rock-salt MgSe (space group Fm-3m), Hf substituting for Mg, 1 in 16 by HSEsol (remark: doubtful: the moment doesn't fit the electron count, so bands are partly filled on this k-mesh) → theoretical max. energy gap near EF 2.584 eV, theoretical highest occupied to lowest unoccupied eigenvalue gap 0.000 eV, net magnetic moment of the simulation cell (spin only) 1.25 μB, largest single-site spin moment (m_max) 0.678 μB; vs experiment: undoped MgSe (zinc blende, F-43m): band gap = 4.05 eV (300 K)